r²SCAN gives rubidium sodium barium hydride (RbNa2BaH5) (space group Amm2) a formation energy ΔE_cp relative to the most competing phases of 35 meV per atom. HSE06+D3 predicts that BiCl3 (space group P-3) has a formation energy ΔE_cp relative to the most competing phases of 8 meV per atom. r²SCAN predicts that cesium iridium fluoride (Cs3IrF6) (space group C2/m) has an average volume per atom of 21.6 Å³/atom. VASP (PBEsol) predicts that diamond (C), doped with 10^18.45 cm⁻³ B, grown at 1700 °C (remark: an upper limit) has a log10 of the compensating charge density in cm⁻³ of 12.